Simulation summary

DFT (r2SCAN) run on AlCu2Sc3 (space group P4/mmm), (101) surface, 6.1 Å slab finished: work function Φ = 3.67 eV
vdW-DF-cx run on SrAgIn (space group P-62m), (10-10) surface, 20.2 Å film finished: work function Φ = 1.85 eV
SCAN+rVV10 run on Pt4MoW (space group P4/mmm), (110) surface, 7.8 Å slab finished: work function Φ = 5.23 eV
DFT (PBEsol) run on InCr2Cl6 (space group P-31m), (11-20) surface, 12.4 Å slab finished: work function Φ = 5.29 eV